Computed values

r2SCAN run on tetragonal Cr5B2Si (I4/mcm, #140) finished: crystallographic density Dx = 6.467 g/cm^3, average distance from each atom to its closest neighbor = 2.111 Å, a = 5.553 Å, lattice parameter c = 10.31 Å, average distance from the Cr site to its first coordination shell = 2.305 Å